Relaxed structures from a DFT study of CO adsorbed on hydroxylated tetragonal SrTiO3(001), SrO-ended, with 3.3 OH that bridge two Sr and 3.3 lattice OH per nm²

They can include metastable forms and reference structures, such as a clean host or a free molecule. Learned potentials proposed many of the starting structures, and made any amorphous part.

A slab (CH16O65Sr24Ti16), relaxed in r2SCAN+rVV10 with the first 52 atoms held:
122
Lattice="11.0046 0 0 0 11.0046 0 0 0 30" pbc="T T F"
H 7.202 3.811 5.001
H 1.052 4.454 5.002
H 1.699 9.312 5
H 6.559 9.95 5.001
O 7.132 3.881 5.954
O 1.125 4.382 5.954
O 1.627 9.383 5.953
O 6.628 9.88 5.954
H 8.071 2.937 6.75
H 2.567 8.441 6.75
H 5.689 10.823 6.749
H 0.185 5.322 6.752
O 5.189 0.32 7.47
O 8.568 2.433 7.471
O 10.689 5.822 7.472
O 3.065 7.939 7.47
Sr 2.659 0.046 7.571
O 10.838 0.168 7.592
O 2.918 2.586 7.591
Sr 0.096 2.71 7.569
Sr 5.461 2.849 7.569
Sr 2.797 5.41 7.571
Sr 8.16 5.549 7.572
O 5.336 5.67 7.591
O 8.421 8.091 7.593
Sr 5.598 8.211 7.57
Sr 10.963 8.352 7.569
Sr 8.299 10.91 7.571
O 6.912 4.096 9.231
O 1.341 4.164 9.23
O 1.41 9.598 9.231
O 6.843 9.667 9.232
Ti 10.989 0.018 9.427
O 6.875 1.38 9.446
Ti 2.769 2.735 9.428
O 9.629 4.127 9.438
Ti 5.487 5.519 9.428
O 1.373 6.882 9.445
Ti 8.273 8.237 9.431
O 4.128 9.629 9.438
Ti 5.491 0.014 9.511
O 1.373 1.379 9.488
Ti 8.268 2.739 9.513
O 4.128 4.127 9.488
Ti 10.993 5.516 9.513
O 6.875 6.882 9.488
Ti 2.765 8.243 9.513
O 9.63 9.63 9.49
O 4.135 1.363 9.721
O 9.615 1.387 9.721
O 4.112 6.889 9.72
O 9.636 6.866 9.723
Sr 2.761 0.043 11.43
Sr 0.047 2.75 11.447
Sr 5.478 2.82 11.45
O 2.582 2.874 11.445
O 8.128 2.907 11.416
O 0.139 5.33 11.412
Sr 2.788 5.446 11.439
O 5.65 5.361 11.427
Sr 8.199 5.537 11.43
Sr 5.55 8.207 11.449
Sr 10.974 8.254 11.432
O 8.1 8.419 11.422
O 2.62 8.457 11.44
O 5.598 10.816 11.434
Sr 8.256 10.957 11.433
O 0.187 10.862 11.464
O 9.605 6.838 13.144
O 4.099 1.31 13.172
O 9.612 1.342 13.169
O 4.066 6.871 13.157
O 6.869 1.388 13.302
O 4.154 4.11 13.343
Ti 0.02 5.528 13.349
O 1.308 6.903 13.292
Ti 0.032 10.999 13.3
Ti 5.556 0.05 13.357
Ti 8.319 2.771 13.351
O 9.644 4.101 13.374
Ti 5.488 5.553 13.443
O 6.854 6.894 13.351
Ti 8.275 8.238 13.435
Ti 2.779 8.26 13.39
O 9.657 9.617 13.369
O 1.326 1.394 13.495
Ti 2.793 2.746 13.46
O 6.93 4.108 13.622
O 1.363 4.177 13.641
O 4.133 9.572 13.601
O 1.395 9.681 13.647
O 6.851 9.668 13.605
O 3.006 2.658 15.282
Sr 5.527 2.934 15.339
Sr 2.807 5.383 15.331
Sr 8.181 5.569 15.279
O 5.331 5.683 15.279
O 8.384 8.08 15.261
Sr 10.994 8.294 15.277
Sr 8.232 10.937 15.291
Sr 2.949 0.091 15.355
O 10.665 0.064 15.444
O 5.423 0.431 15.366
O 8.556 2.448 15.362
Sr 0.169 2.681 15.421
O 10.694 5.786 15.359
O 2.582 7.844 15.351
Sr 5.642 8.287 15.46
H 8.102 2.969 16.104
H 0.198 5.325 16.11
H 3.022 8.433 16.073
H 5.824 10.881 16.125
C 0.503 0.145 16.528
O 7.22 3.938 16.92
O 1.135 4.452 16.927
O 3.876 9.328 16.885
O 6.792 10.005 16.952
O 0.75 10.043 17.056
H 3.491 9.323 17.764
H 6.396 10.001 17.824
H 7.303 3.849 17.87
H 1.063 4.468 17.882

A slab (CH16O65Sr24Ti16), relaxed in r2SCAN+rVV10 with the first 52 atoms held:
122
Lattice="11.0046 0 0 0 11.0046 0 0 0 30" pbc="T T F"
H 7.202 3.811 5.001
H 1.052 4.454 5.002
H 1.699 9.312 5
H 6.559 9.95 5.001
O 7.132 3.881 5.954
O 1.125 4.382 5.954
O 1.627 9.383 5.953
O 6.628 9.88 5.954
H 8.071 2.937 6.75
H 2.567 8.441 6.75
H 5.689 10.823 6.749
H 0.185 5.322 6.752
O 5.189 0.32 7.47
O 8.568 2.433 7.471
O 10.689 5.822 7.472
O 3.065 7.939 7.47
Sr 2.659 0.046 7.571
O 10.838 0.168 7.592
O 2.918 2.586 7.591
Sr 0.096 2.71 7.569
Sr 5.461 2.849 7.569
Sr 2.797 5.41 7.571
Sr 8.16 5.549 7.572
O 5.336 5.67 7.591
O 8.421 8.091 7.593
Sr 5.598 8.211 7.57
Sr 10.963 8.352 7.569
Sr 8.299 10.91 7.571
O 6.912 4.096 9.231
O 1.341 4.164 9.23
O 1.41 9.598 9.231
O 6.843 9.667 9.232
Ti 10.989 0.018 9.427
O 6.875 1.38 9.446
Ti 2.769 2.735 9.428
O 9.629 4.127 9.438
Ti 5.487 5.519 9.428
O 1.373 6.882 9.445
Ti 8.273 8.237 9.431
O 4.128 9.629 9.438
Ti 5.491 0.014 9.511
O 1.373 1.379 9.488
Ti 8.268 2.739 9.513
O 4.128 4.127 9.488
Ti 10.993 5.516 9.513
O 6.875 6.882 9.488
Ti 2.765 8.243 9.513
O 9.63 9.63 9.49
O 4.135 1.363 9.721
O 9.615 1.387 9.721
O 4.112 6.889 9.72
O 9.636 6.866 9.723
Sr 2.702 0.04 11.435
Sr 0.05 2.717 11.434
Sr 5.469 2.804 11.429
O 2.589 2.906 11.428
O 8.105 2.901 11.431
O 5.662 5.348 11.428
O 0.151 5.353 11.431
Sr 2.787 5.452 11.431
Sr 8.201 5.538 11.433
Sr 5.552 8.219 11.43
Sr 10.968 8.303 11.431
O 2.598 8.41 11.433
O 8.094 8.413 11.43
O 0.163 10.85 11.438
O 5.653 10.855 11.431
Sr 8.286 10.956 11.434
O 4.137 1.365 13.137
O 9.62 1.383 13.146
O 4.113 6.888 13.142
O 9.637 6.866 13.144
Ti 10.993 5.517 13.349
Ti 5.486 0.016 13.35
Ti 10.987 0.017 13.431
O 1.374 1.378 13.393
O 6.877 1.377 13.426
Ti 2.773 2.738 13.432
Ti 8.267 2.742 13.352
O 4.132 4.129 13.357
O 9.633 4.123 13.419
Ti 5.482 5.524 13.43
O 1.371 6.884 13.426
O 6.875 6.881 13.368
Ti 8.266 8.24 13.431
Ti 2.764 8.251 13.351
O 4.132 9.626 13.419
O 9.632 9.625 13.366
O 6.917 4.095 13.628
O 1.344 4.166 13.627
O 1.417 9.601 13.644
O 6.846 9.667 13.63
Sr 2.639 0.07 15.334
O 10.823 0.142 15.28
O 2.937 2.611 15.263
Sr 0.102 2.714 15.293
Sr 5.465 2.852 15.294
Sr 2.797 5.406 15.293
Sr 8.156 5.548 15.293
O 5.338 5.665 15.268
O 8.413 8.089 15.27
Sr 5.6 8.212 15.293
Sr 10.946 8.338 15.281
Sr 8.29 10.911 15.297
O 5.177 0.32 15.392
O 8.574 2.437 15.392
O 10.683 5.811 15.392
O 3.077 7.939 15.392
H 8.075 2.939 16.114
H 0.181 5.32 16.118
H 2.556 8.428 16.1
H 5.676 10.825 16.115
O 7.135 3.878 16.911
O 1.127 4.386 16.909
O 1.59 9.33 16.942
O 6.616 9.882 16.909
C 0.91 0.768 17.676
H 7.213 3.802 17.863
H 1.067 4.425 17.864
H 1.732 9.157 17.874
H 6.565 9.949 17.864
O 0.107 0.604 18.456

A slab (CH16O65Sr24Ti16), relaxed in r2SCAN+rVV10 with the first 52 atoms held:
122
Lattice="11.0046 0 0 0 11.0046 0 0 0 30" pbc="T T F"
H 7.202 3.811 5.001
H 1.052 4.454 5.002
H 1.699 9.312 5
H 6.559 9.95 5.001
O 7.132 3.881 5.954
O 1.125 4.382 5.954
O 1.627 9.383 5.953
O 6.628 9.88 5.954
H 8.071 2.937 6.75
H 2.567 8.441 6.75
H 5.689 10.823 6.749
H 0.185 5.322 6.752
O 5.189 0.32 7.47
O 8.568 2.433 7.471
O 10.689 5.822 7.472
O 3.065 7.939 7.47
Sr 2.659 0.046 7.571
O 10.838 0.168 7.592
O 2.918 2.586 7.591
Sr 0.096 2.71 7.569
Sr 5.461 2.849 7.569
Sr 2.797 5.41 7.571
Sr 8.16 5.549 7.572
O 5.336 5.67 7.591
O 8.421 8.091 7.593
Sr 5.598 8.211 7.57
Sr 10.963 8.352 7.569
Sr 8.299 10.91 7.571
O 6.912 4.096 9.231
O 1.341 4.164 9.23
O 1.41 9.598 9.231
O 6.843 9.667 9.232
Ti 10.989 0.018 9.427
O 6.875 1.38 9.446
Ti 2.769 2.735 9.428
O 9.629 4.127 9.438
Ti 5.487 5.519 9.428
O 1.373 6.882 9.445
Ti 8.273 8.237 9.431
O 4.128 9.629 9.438
Ti 5.491 0.014 9.511
O 1.373 1.379 9.488
Ti 8.268 2.739 9.513
O 4.128 4.127 9.488
Ti 10.993 5.516 9.513
O 6.875 6.882 9.488
Ti 2.765 8.243 9.513
O 9.63 9.63 9.49
O 4.135 1.363 9.721
O 9.615 1.387 9.721
O 4.112 6.889 9.72
O 9.636 6.866 9.723
Sr 2.7 0.037 11.434
Sr 0.051 2.715 11.433
Sr 5.464 2.8 11.431
O 2.595 2.911 11.432
O 8.104 2.906 11.432
O 0.148 5.348 11.431
O 5.66 5.343 11.432
Sr 2.782 5.452 11.433
Sr 8.205 5.54 11.432
Sr 5.554 8.223 11.428
Sr 10.971 8.306 11.431
O 2.602 8.41 11.431
O 8.096 8.415 11.428
O 0.157 10.851 11.433
O 5.65 10.855 11.431
Sr 8.29 10.955 11.434
O 4.141 1.371 13.144
O 4.123 6.894 13.133
O 9.644 6.872 13.138
O 9.62 1.393 13.153
Ti 5.485 0.012 13.349
Ti 8.259 2.742 13.349
Ti 10.988 0.014 13.434
O 1.38 1.372 13.374
O 6.879 1.377 13.422
Ti 2.763 2.736 13.437
O 4.123 4.135 13.379
O 9.623 4.134 13.43
Ti 5.48 5.524 13.42
Ti 10.99 5.515 13.354
O 1.381 6.875 13.416
O 6.882 6.879 13.362
Ti 2.763 8.235 13.353
Ti 8.271 8.236 13.431
O 4.126 9.633 13.426
O 9.629 9.632 13.37
O 6.907 4.093 13.628
O 1.334 4.156 13.632
O 1.411 9.591 13.635
O 6.845 9.667 13.627
Sr 2.655 0.045 15.297
O 10.839 0.16 15.273
O 2.918 2.589 15.273
Sr 0.078 2.696 15.288
Sr 5.455 2.842 15.289
Sr 2.782 5.384 15.328
Sr 8.155 5.547 15.292
O 5.359 5.683 15.268
O 8.416 8.088 15.268
Sr 5.608 8.227 15.294
Sr 10.959 8.354 15.299
Sr 8.296 10.916 15.29
O 5.184 0.316 15.393
O 8.553 2.445 15.4
O 10.693 5.832 15.389
O 3.077 7.925 15.39
H 8.048 2.946 16.114
H 0.161 5.313 16.116
H 2.577 8.426 16.11
H 5.687 10.831 16.12
O 7.092 3.892 16.921
O 1.06 4.341 16.905
O 1.637 9.37 16.909
O 6.64 9.899 16.906
C 4.554 5.923 17.661
H 7.206 3.798 17.868
H 1.058 4.414 17.86
H 1.711 9.297 17.862
H 6.579 9.916 17.862
O 5.349 6.57 18.142

A slab (CH16O65Sr24Ti16), relaxed in r2SCAN+rVV10 with the first 52 atoms held:
122
Lattice="11.0046 0 0 0 11.0046 0 0 0 30" pbc="T T F"
H 7.202 3.811 5.001
H 1.052 4.454 5.002
H 1.699 9.312 5
H 6.559 9.95 5.001
O 7.132 3.881 5.954
O 1.125 4.382 5.954
O 1.627 9.383 5.953
O 6.628 9.88 5.954
H 8.071 2.937 6.75
H 2.567 8.441 6.75
H 5.689 10.823 6.749
H 0.185 5.322 6.752
O 5.189 0.32 7.47
O 8.568 2.433 7.471
O 10.689 5.822 7.472
O 3.065 7.939 7.47
Sr 2.659 0.046 7.571
O 10.838 0.168 7.592
O 2.918 2.586 7.591
Sr 0.096 2.71 7.569
Sr 5.461 2.849 7.569
Sr 2.797 5.41 7.571
Sr 8.16 5.549 7.572
O 5.336 5.67 7.591
O 8.421 8.091 7.593
Sr 5.598 8.211 7.57
Sr 10.963 8.352 7.569
Sr 8.299 10.91 7.571
O 6.912 4.096 9.231
O 1.341 4.164 9.23
O 1.41 9.598 9.231
O 6.843 9.667 9.232
Ti 10.989 0.018 9.427
O 6.875 1.38 9.446
Ti 2.769 2.735 9.428
O 9.629 4.127 9.438
Ti 5.487 5.519 9.428
O 1.373 6.882 9.445
Ti 8.273 8.237 9.431
O 4.128 9.629 9.438
Ti 5.491 0.014 9.511
O 1.373 1.379 9.488
Ti 8.268 2.739 9.513
O 4.128 4.127 9.488
Ti 10.993 5.516 9.513
O 6.875 6.882 9.488
Ti 2.765 8.243 9.513
O 9.63 9.63 9.49
O 4.135 1.363 9.721
O 9.615 1.387 9.721
O 4.112 6.889 9.72
O 9.636 6.866 9.723
Sr 2.7 0.028 11.437
Sr 8.292 0.002 11.442
Sr 0.045 2.722 11.435
Sr 5.477 2.793 11.434
O 2.587 2.926 11.42
O 8.115 2.898 11.426
O 0.122 5.363 11.424
O 5.673 5.35 11.425
Sr 2.776 5.451 11.437
Sr 8.213 5.48 11.443
Sr 5.501 8.213 11.43
Sr 0.011 8.295 11.442
O 2.628 8.419 11.423
O 0.141 10.833 11.431
O 5.657 10.837 11.436
O 8.079 8.461 11.465
O 4.116 1.356 13.131
O 9.616 1.38 13.14
O 4.099 6.872 13.143
O 9.585 6.89 13.138
O 1.361 1.409 13.339
O 4.139 4.122 13.346
Ti 8.273 8.226 13.297
Ti 10.996 0.013 13.443
O 6.86 1.408 13.381
Ti 2.789 2.716 13.403
Ti 8.273 2.718 13.375
O 9.639 4.124 13.421
Ti 5.499 5.504 13.429
Ti 10.996 5.506 13.374
O 1.346 6.917 13.357
O 6.853 6.922 13.363
Ti 2.765 8.228 13.358
O 4.159 9.604 13.448
O 9.637 9.606 13.444
Ti 5.523 10.995 13.377
O 6.929 4.11 13.628
O 1.341 4.204 13.617
O 1.444 9.63 13.613
O 6.88 9.688 13.687
Sr 2.689 0.095 15.283
O 10.908 0.196 15.267
O 2.901 2.626 15.254
Sr 0.115 2.71 15.294
Sr 5.45 2.842 15.287
Sr 2.805 5.365 15.312
O 5.343 5.643 15.265
O 10.698 5.864 15.349
Sr 5.549 8.175 15.296
O 5.194 0.363 15.36
O 8.582 2.412 15.388
Sr 8.119 5.487 15.429
O 2.997 7.881 15.382
O 8.312 8.04 15.366
Sr 0.095 8.415 15.397
Sr 8.37 10.834 15.448
H 8.056 2.86 16.132
H 0.175 5.352 16.083
H 2.63 8.455 16.14
H 5.643 10.844 16.111
C 8.552 7.904 16.735
O 7.081 3.731 16.924
O 1.079 4.408 16.892
O 1.844 9.481 16.916
O 6.479 9.87 16.856
O 9.283 8.825 17.169
H 0.965 4.518 17.837
H 6.614 9.779 17.8
H 7.141 3.756 17.88
H 1.735 9.425 17.866
